DFT results

Calculations on the (110) NbP surface (space group I41md) (slab thickness = 8.2 Å) with DFT (PBE) yield an E_vac − E_F of 3.9 eV.